The Br<sub>S</sub> defect (site 5 of 6) in anorpiment (arsenic(III) sulfide) (1 in every 24 substituted) was studied in LDA, where its total spin magnetic moment of the cell equals 1 Bohr magnetons and its highest spin moment of any atom equals 0.576 Bohr magnetons.
Within PBEsol+D3(BJ), the Va<sub>Zn</sub>[0] defect (site 1 of 2) in Zn<sub>4</sub>Mg<sub>3</sub>O<sub>7</sub> in Imm2 (periodic cell with 28 atoms) is found to have a total spin magnetic moment of the cell of 2 Bohr magnetons and a highest spin moment of any atom of 0.428 Bohr magnetons.